Computed values

PBEsol predicts that TaW2CN2 (space group P-6m2) has a density of 15.76 g/cc, a mean nearest-neighbor separation of 2.190 Å, a lattice constant a of 2.898 Å, a c lattice constant of 8.523 Å and a mean distance d_avg of the 6 nearest atoms from the W site of 2.186 Å.

PBEsol+U gives emplectite CuBiS2 (+3.6% biaxial strain in the (001) plane) a reciprocal of the direction-averaged inverse hole effective mass of 2.557 m0.

r2SCAN predicts that BaZrAl8 (space group No. 12) (+3.6% uniaxial strain along [010]) has a mean atomic volume of 21.0 Å3/atom.

r²SCAN+SOC predicts that AuGa3 (space group No. 223) has a mean atomic volume of 17.8 Å3/atom.

TPSS gives an isolated sheet of tin disulfide an electron affinity of 5.19 eV.

SevenNet-0 (machine-learned potential) predicts that EuSrS2 (space group No. 123) has a mean atomic volume of 27.0 Å3/atom.

PBE predicts that Cr3SiO8 (space group No. 47) (+2.4% uniaxial strain along [001]) has a density of states within about 0.4 eV of the Fermi energy of 0.331 states/eV per atom, a spin polarisation near the Fermi level of 99.39 %, a largest atomic spin magnetic moment of 1.784 μ_B, a strain energy per atom of 6.836 meV atom⁻¹ and a longitudinal stress in uniaxial tension (+) or compression (−) of 9.665 GPa.

LAK gives HfZrO4 (space group P-4m2) a calculated band-gap energy of 4.99 eV.

PBE+D3(BJ) gives MoTaS2Se2 (space group No. 187) (+1.5% shear strain between [11-20] and [1-100]) a density of states within about 0.2 eV of the Fermi energy of 0.450 states/eV per atom, a strain energy per atom of 0.974 meV atom⁻¹ and a shearing stress (τ) of 1.068 GPa.

PBE predicts that MgCdZnSe3 (space group No. 156) has a density of 4.545 g/cc, a mean nearest-neighbor separation of 2.556 Å, a lattice constant a of 4.220 Å, a c lattice constant of 10.40 Å and a mean distance d_avg of the 4 nearest atoms from the Se site of 2.591 Å.

BLYP gives NiCu (space group No. 221) (remark: doubtful: it includes the strain energy of another functional's geometry) a formation energy per atom of 0.10 eV per atom.

PBEsol predicts that HfNF (space group No. 216) has a formation energy per atom of -2.38 eV per atom.